Simulation summary

two-Si-coordinated N dangling bond with extra F near the interface of Si3N4 and the polar faces of GaN, 2.5 Å into the amorphous Si3N4 from interface 2, the N face, (000-1), of GaN against Si3N4 by hybrid DFT (HSE06) (remark: one site in one model; the site was built around H, so may be tight; a lower structure may be missing; the passivant doesn't stay bonded at the defect; the defect moves or rebonds away from this site; not checked against measurements) → E_bind(F) referenced to F interstitial 4.7 Å deep in a-Si3N4, E_F = E_V of GaN, positive for binding 5.40 eV, fluorine binding energy relative to the interstitial 4.7 Å inside amorphous Si3N4, with the Fermi level at the middle of the GaN band gap (positive if bound) 3.02 eV, F binding energy (positive if bound) relative to interstitial F 4.7 Å into amorphous Si3N4, Fermi level at the CBM of GaN -0.29 eV